CO adsorption on chlorinated monoclinic HfO₂(1̄11) bearing 2.3 μ1-Cl and 6.9 μ2-Cl per nm², adsorbed as the whole molecule, 0.76 per square nanometre by r2SCAN+rVV10 -> net Bader charge on the adsorbate 0.00 e, vacuum level shift on adsorption -0.04 eV
SiCl₄ on clean GaSb(110), adsorbed as the whole molecule, 0.63 per square nanometre by r2SCAN+rVV10 -> net Bader charge on the adsorbate -0.04 e, vacuum level shift on adsorption -0.20 eV
SiClF₂ on a NiSi(010) surface terminated by both Ni and Si atoms (indexed with b < a < c) by rev-vdW-DF2 -> net Bader charge on the adsorbate -0.42 e, work function change on adsorption (one adsorbate per 1.16 nm²) 0.26 eV, highest harmonic wavenumber of the adsorbate 883 cm-1
B2H6 adsorbed on 4H-SiC(0001), with one H on each top Si atom, coverage 1.02 per nm², intact by r2SCAN+rVV10 -> net Bader charge on the adsorbate -0.01 e, vacuum level shift on adsorption 0.00 eV
CF₄ on unpassivated, bare Mo(110), adsorbed as the whole molecule, 0.89 per square nanometre by r2SCAN+rVV10 -> net Bader charge on the adsorbate -0.06 e, work function change on adsorption -0.16 eV
CH₃CH₂O adsorbate on Ni(111) by rev-vdW-DF2 -> net Bader charge on the adsorbate -0.49 e, work function change on adsorption (one adsorbate per 0.85 nm²) -0.79 eV, highest harmonic wavenumber of the adsorbate 3011 cm-1
Al(acac)Cl adsorbed on Al/Ir-terminated IrAl(110), acac: acetylacetonate by rev-vdW-DF2 -> net Bader charge on the adsorbate -0.50 e, work function change on adsorption (one adsorbate per 1.02 nm²) -0.20 eV, highest harmonic wavenumber of the adsorbate 3030 cm-1
atomic Si adsorbate on the Al₃Ti(110) surface with Al termination by rev-vdW-DF2 -> net Bader charge on the adsorbate -1.34 e, work function change on adsorption (one adsorbate per 1.4 nm²) 0.06 eV, highest harmonic wavenumber of the adsorbate 263 cm-1
Ta(NMe2)5 adsorbed on a free monolayer of MoS2, with one top S in 16 missing, coverage 0.72 per nm², intact by r2SCAN+rVV10 (remark: the gap nearly closes, so it's sensitive to the cell and method) -> net Bader charge on the adsorbate 0.09 e, vacuum level shift on adsorption -0.58 eV
CNC(CH₂)NC* on O-precovered Ru(0001), 9.8 O nm⁻², lateral cell area: 1.02 nm² by rev-vdW-DF2 -> net Bader charge on the adsorbate -0.39 e, work function change on adsorption -0.90 eV, highest harmonic wavenumber of the adsorbate 3205 cm-1
CHCHCHC adsorbate on Ir(111) by rev-vdW-DF2 -> net Bader charge on the adsorbate -0.54 e, work function change on adsorption (one adsorbate per 1.03 nm²) -0.65 eV, highest harmonic wavenumber of the adsorbate 3016 cm-1
ZnEt2 adsorbed on amorphous Al2O3 with 7.2 OH per nm², adsorbed as the whole molecule, 0.45 per square nanometre by r2SCAN+rVV10 (remark: one small patch, and a learned potential made the glass; the surface is metastable, as it has a lower form; at best metastable, as a reacted form is lower in r2SCAN+rVV10) -> net Bader charge on the adsorbate -0.03 e, vacuum level shift on adsorption 0.12 eV